formula	case	functional	H local-mode frequency, lower of two normal to the migration path, host frozen [cm^-1]	upper transverse-mode frequency of hydrogen in the rigid-lattice approximation [cm^-1]
transition-state structure for H diffusing into the Mo(100) slab	the most weakly bound atom of an adsorbed layer of 10.1 H atoms/nm² (8 per cell), with the others left on the surface, between its most stable site up to 2.15 Å deep and that 2.15 to 4.3 Å deep	rev-vdW-DF2	1358	2024